Calculated properties

| formula | symmetry | system | method | remark | result |
|---|---|---|---|---|---|
| amorphous Ca0.7Nb0.3O1.45/InGaP2 | - | - | r²SCAN | a learned potential made the glass; this method failed its lab check | density of the insulating layer 3.443 g/cm³; gate dielectric optical permittivity ε_opt 3.365 |
| BaCdGe | P63/mmc | holes | r²SCAN with spin–orbit coupling | The undoped crystal's own electrons and holes change the coefficient by 10 μV/K or more up to 10²⁰ per cm³ at 300 K, up to 10²⁰ at 600 K and up to 10²⁰ at 900 K, and the second set's often at heavier doping and lower temperature too. Those values, of which some even have their sign reversed, hang on the overlap, and on giving electrons and holes the same relaxation time. r2SCAN can close a real gap. HSE06 gives these bands no gap | thermoelectric power (TEP) at 900 K with doping of 1e+18 per cubic centimetre -1 μV K⁻¹ |
| La2AlGe | Amm2 | - | r²SCAN | - | free-carrier plasma frequency 2.32 eV; square root of the mean-square Fermi velocity 3.74 ×10⁵ m/s; product of electrical resistivity ρ and carrier mean free path λ 37.0 ×10⁻¹⁶ Ω m²; ω_p,min 1.69 eV; maximum plasma frequency 3.15 eV; resistivity × MFP along the best axis 22.1 ×10⁻¹⁶ Ω m² |
| HgCd2O3 | R-3m | interstitial H, in equilibrium with the phases into which the crystal would decompose | r²SCAN with HSE06 band edges | - | formation energy (E_F = E_g/2) 0.04 eV |